First-principles data

r²SCAN+rVV10 gives C8H16Au2N8Pt in P-1 a shear modulus μ of 7.9 GPa, a modulus of elasticity in tension of 20.6 GPa, a Poisson ratio (ν) of 0.30, a theoretical density of 3.73 g/cc, a B of 16.6 GPa and a universal anisotropic index of 2.8.
DFT (r2SCAN) gives CaY4Zn5 in P4/mmm a CIE L* of 76, an a* coordinate in CIELAB color space of 0.00, a b* value of 2 and a chroma C* of 2.
r²SCAN shifted to the HSE06 gap gives Cs₄CaNp₃O₁₂ in #229 a direct absorption onset at α = 10 μm⁻¹ of 3.93 eV, an optical absorption coefficient for vertical transitions at a wavelength of 589 nm of 0.00 per μm and an ideal solar cell efficiency for a 0.5 μm thick absorber with direct absorption only of 0.5 %.
DFT (r2SCAN) gives Ta₄MnRu₃ in #47 an E_f of -0.29 eV/atom.
DFT (r2SCAN) predicts that Nb₃VSe₆ in #182 has a B_0 of 81 GPa.
DFT (r2SCAN) gives Zr₃Ir₄ in #148 an average Zr Bader charge of 1.78 e and an average Ir Bader charge of -1.33 e.
r²SCAN+U predicts that Fe₁₀O₁₁ in #2 has a conduction-band density-of-states effective mass of 22 m0, a N_c at 300 K of 2.6e+21 cm^-3, an energy distance to the next-lowest conduction band with the same spin orientation of 0.00 eV, a density of states effective mass of holes of 26 m0, a 300 K effective density of valence-band states N_V of 3.3e+21 cm^-3 and a valence-band separation E_v1 − E_v2 within the VBM spin channel of 0.01 eV.
DFT (r2SCAN) predicts that glaserite-type K₃HoV₂O₈ has a conduction-band density-of-states effective mass of 2.8 m0, a N_c at 300 K of 1.2e+20 cm^-3, a gap to the next-higher conduction band of 0.00 eV, an effective mass of holes of 3.3 m0, a density of states effective mass of holes of 9.5 m0 and a 300 K effective density of valence-band states N_V of 7.3e+20 cm^-3.
DFT (r2SCAN) predicts that MgPdAg in Cm has an optical absorption per unit volume of a small spherical particle in water between 400 and 700 nm of 28 μm²/μm³ and an optical absorption per unit volume of a small spherical particle in water between 700 and 1350 nm of 3.6 μm²/μm³.
DFT (r2SCAN) gives La₂Rh₆GeB in #59 a La 5d PDOS at E_F (states/eV/La atom) of 0.13, a La 4f PDOS at E_F (states/eV/La atom) of 0.020, a Rh 4d PDOS at E_F (states/eV/Rh atom) of 0.75, a Ge 4s PDOS at E_F (states/eV/Ge atom) of 0.008, a Ge 4p PDOS at E_F (states/eV/Ge atom) of 0.13 and a B 2p PDOS at E_F (states/eV/B atom) of 0.090.
DFT (r2SCAN) predicts that La₈RuGe₂ in #12 has an E_f of -0.44 eV/atom.
r²SCAN+rVV10 predicts that NH₄Te₂·NH₃ in #1 has a N(E_F) of 0.11 per eV per atom.
r²SCAN+rVV10 gives Cr₃Nb₅Se₂₀ in #6 a magnetization of 0.17 T and a spin polarization at E_F of 1 %.
r²SCAN+U+rVV10 gives vanadium diiodide in #166 an in-plane (ab) hole effective mass of 4.6 m0 and a m_h* (∥ c) of 5.7 m0.
r²SCAN+rVV10 predicts that C9H14ClN3O3 in P21 has an average C Bader charge of 0.61 e, an average H Bader charge of 0.20 e, an average O Bader charge of -1.18 e, an average N Bader charge of -1.32 e and an average Cl Bader charge of -0.78 e.
hybrid DFT (HSE06) predicts that Cs₂Mn(SO₄)₂·6H₂O in #14 has a theoretical E_g^dir of 5.44 eV.
DFT (r2SCAN) predicts that BaCaZn2Ge2 in P-3m1 has a wavelength at the reflectance minimum of 410 nm and a reflectance at the dip of 37 %.
r²SCAN+U+rVV10 predicts that CoSiC₄O₄F₃ in #64 has an average Co Bader charge of 0.36 e, an average Si Bader charge of 2.70 e, an average C Bader charge of 1.05 e, an average O Bader charge of -1.17 e and an average F Bader charge of -0.87 e.
DFT (r2SCAN) gives ordered LaZnIn₀.₅Ga₀.₅ in #156 a plasma energy ħω_p of 1.33 eV, a v_F,rms of 4.02 ×10⁵ m/s, an electrical resistivity times electron MFP of 134 ×10⁻¹⁶ Ω m², a minimum plasma frequency of 0.74 eV, a ħω_p (max) of 1.54 eV and a resistivity scaling figure of merit ρλ for the best axis of 104 ×10⁻¹⁶ Ω m².
DFT (r2SCAN) predicts that Fr2TiTe3O12 in R-3m has a VB1–VB2 splitting of 0.00 eV.
DFT (r2SCAN) predicts that LuMoO₄Br in #2 has a B_0 of 62 GPa.
DFT (r2SCAN) predicts that YZr11 in P6/mmm has a closest Zr–Zr contact distance of 2.95 Å and a closest Y–Y contact distance of 3.19 Å.
DFT (r2SCAN) gives RbZn(HSeO₃)₂Cl in #13 a conduction-band density-of-states effective mass of 1.4 m0, a N_c at 300 K of 4.1e+19 cm^-3, a gap to the next-higher conduction band of 0.12 eV, an effective mass of holes of 6.3 m0, a density of states effective mass of holes of 5.8 m0 and a 300 K effective density of valence-band states N_V of 3.5e+20 cm^-3.
DFT (r2SCAN) gives LaPt₃B in #99 a theoretical band gap E_g of 0.00 eV.
r²SCAN+rVV10 predicts that Pb3O2(TeO3) in Cmc21 has a theoretical band gap E_g of 2.70 eV.
hybrid DFT (HSE06) gives Np₂H₂Br₃Cl in #156 a theoretical E_g^dir of 2.96 eV.
DFT (r2SCAN) gives LaAgOS in P4bm an Ag 4d PDOS per atom integrated over occupied states of 9.8, an occupied Ag 4d band center relative to the valence band maximum of -3.58 eV, a La 5d PDOS per atom integrated over occupied states of 1.3, an occupied La 5d band center relative to the valence band maximum of -2.98 eV, a La 4f PDOS per atom integrated over occupied states of 0.2 and an occupied La 4f band center relative to the valence band maximum of -2.09 eV.
DFT (r2SCAN) predicts that Ca₄Zn₃Si in #25 has an optical absorption per unit volume of a small spherical particle in water between 400 and 700 nm of 34 μm²/μm³ and an optical absorption per unit volume of a small spherical particle in water between 700 and 1350 nm of 6.9 μm²/μm³.
DFT (r2SCAN) gives AgZn₆Ga₁₂ in #148 a hyperbolic window width of 0.00 eV and a mean imaginary part of the interband dielectric function from 800 to 2500 nm of 102.
DFT (r2SCAN) gives LaY2C6 in C2/m a mean La Bader volume of 20.2 Å3, a mean Y Bader volume of 13.9 Å3 and a mean C Bader volume of 14.4 Å3.
DFT (r2SCAN) predicts that Ba₂AgSi₃ in #69 has an interband part of Im ε(ω) at a photon energy of 0.5 eV of 6.3, an interband part of Im ε(ω) at a photon energy of 0.75 eV of 17, an interband part of Im ε(ω) at a photon energy of 1 eV of 21, an interband part of Im ε(ω) at a photon energy of 1.25 eV of 12, an interband part of Im ε(ω) at a photon energy of 1.5 eV of 9.8 and an interband part of Im ε(ω) at a photon energy of 2 eV of 11.
r²SCAN+rVV10 predicts that C₅H₁₄AsF₃O₂P₂ in #2 has an E above hull of 34 meV/atom, an atomization energy per atom of 4.07 eV/atom and a theoretical density of 1.96 g/cc.